{"formula": "(100)-oriented Sc2SiSe surface", "sg": "I4_1/amd, tetragonal", "xc": "r²SCAN+rVV10", "surface formation energy [J/m²]": 0.89}
{"formula": "(114)-oriented HfGa2 surface", "sg": "I4_1/amd, tetragonal", "xc": "r2SCAN meta-GGA", "surface formation energy [J/m²]": 1.44}
{"formula": "Lu2MgTe4", "sg": "Fd-3m", "case": "(310) surface", "xc": "r²SCAN+rVV10", "surface formation energy [J/m²]": 0.65}
{"formula": "(100)-oriented Sc6In2O surface", "sg": "Fm-3m, cubic", "xc": "r2SCAN meta-GGA", "surface formation energy [J/m²]": 1.26}
{"formula": "Ag2HgGeS4", "sg": "Pc", "case": "(010) surface", "xc": "r²SCAN+rVV10", "surface formation energy [J/m²]": 0.31}
{"formula": "(001)-oriented Co5Ga surface", "sg": "C2/m, monoclinic", "xc": "r2SCAN meta-GGA", "surface formation energy [J/m²]": 2.13}
{"formula": "(001)-oriented tetragonal titanium beryllide surface", "xc": "r2SCAN meta-GGA", "surface formation energy [J/m²]": 2.44}
{"formula": "(100)-oriented Ag8Hg3Ge4MoO16 surface", "sg": "C2, monoclinic", "xc": "r2SCAN meta-GGA", "remark": "perhaps lowered by a distortion", "surface formation energy [J/m²]": 0.36}
{"formula": "(211)-oriented TbCoC2 surface", "sg": "Amm2, orthorhombic", "case": "spin-unpolarized", "xc": "r2SCAN meta-GGA", "surface formation energy [J/m²]": 1.90}
{"formula": "(021)-oriented Ba2YInSe5 surface", "sg": "Cmc2_1, orthorhombic", "xc": "r2SCAN meta-GGA", "remark": "perhaps lowered by a distortion", "surface formation energy [J/m²]": 0.51}
{"formula": "(101)-oriented Ti4VGe3 surface", "sg": "I4/mcm, tetragonal", "xc": "r2SCAN meta-GGA", "surface formation energy [J/m²]": 1.88}
{"formula": "(001)-oriented In2SbSe surface", "sg": "P4/mmm, tetragonal", "xc": "RPBE", "surface formation energy [J/m²]": 0.17}
{"formula": "(133)-oriented PaZrCo surface", "sg": "Fddd, orthorhombic", "case": "spin-unpolarized", "xc": "r2SCAN meta-GGA", "surface formation energy [J/m²]": 1.72}
{"formula": "CaAg2Ga", "sg": "Pnma", "case": "(101) surface", "xc": "r2SCAN meta-GGA", "surface formation energy [J/m²]": 0.84}
{"formula": "(10-17)-oriented PbGe4Te4Se surface", "sg": "R3m, rhombohedral", "xc": "r²SCAN+rVV10", "surface formation energy [J/m²]": 0.42}
{"formula": "(01-12)-oriented Li2Zn3Ga surface", "sg": "R-3m, rhombohedral", "xc": "r2SCAN meta-GGA", "surface formation energy [J/m²]": 0.86}
{"formula": "(103)-oriented In4BiTe2 surface", "sg": "I4_1/amd, tetragonal", "xc": "r²SCAN+rVV10", "surface formation energy [J/m²]": 0.36}
{"formula": "(010)-oriented chromium metaphosphate surface", "sg": "Cc, monoclinic", "xc": "r²SCAN+U+rVV10", "remark": "perhaps lowered by a distortion", "surface formation energy [J/m²]": 1.71}
{"formula": "(201)-oriented RuNbO4 surface", "sg": "C2/m, monoclinic", "xc": "r2SCAN meta-GGA", "surface formation energy [J/m²]": 0.94}
{"formula": "Ba2Au3Pb5", "sg": "Ibam", "case": "(211) surface", "xc": "r2SCAN meta-GGA", "remark": "perhaps lowered by a distortion", "surface formation energy [J/m²]": 0.47}
{"formula": "(20-1)-oriented thortveitite-type scandium pyrogermanate surface", "sg": "C2/m, monoclinic", "xc": "r2SCAN meta-GGA", "surface formation energy [J/m²]": 1.10}
{"formula": "(105)-oriented SrRhBi2 surface", "sg": "Immm, orthorhombic", "xc": "r²SCAN+rVV10", "remark": "perhaps lowered by a distortion", "surface formation energy [J/m²]": 0.65}
{"formula": "(211)-oriented RuCu2Zn5 surface", "sg": "I4/mmm, tetragonal", "xc": "r2SCAN meta-GGA", "surface formation energy [J/m²]": 1.39}
{"formula": "(101)-oriented Sr5Au2O8 surface", "sg": "I4/mmm, tetragonal", "xc": "r2SCAN meta-GGA", "remark": "may be polar", "surface formation energy [J/m²]": 1.26}